Calculated properties

| Crystal | Symmetry | Theory | Remark | Result | lab value |
|---|---|---|---|---|---|
| C40 TiSi2 | - | HSE06 | - | calculated Eg 0.00 eV | TiSi2 (face-centred orthorhombic, Fddd): band gap 0 eV (a metal, no gap) |
| Zr4N4AtI3 | P-1 | HSE06+D3(BJ) | - | calculated Eg 1.96 eV | - |
| NaBiTi2O6 | #12 | r²SCAN | - | average volume per atom 15.3 Å³/atom | - |
| C3H12GaN | R3m | GGA-PBEsol | doubtful | average electron effective mass 2.73 m₀ | - |
| NaAlAsH | #186 | GGA-PBEsol | - | average volume per atom 18.5 Å³/atom | - |
| Al4Si3GeO14 | #166 | MACE-MPA-0 (machine-learned potential) | - | average volume per atom 8.9 Å³/atom | - |
| Cd2OSe | #129 | BEEF-vdW | - | average volume per atom 20.1 Å³/atom | - |
| La3NiAl3Ge2 | #189 | r2SCAN-L | - | DOS near EF (about ±0.2 eV) 0.565 states/eV per atom | - |